Simulation summary

HfTiAs (space group P4/nmm) by DFT-r2SCAN → mean Bader basin volume V_Bader of Hf 16.2 Å3, mean Bader basin volume V_Bader of Ti 12.3 Å3, mean Bader basin volume V_Bader of As 23.1 Å3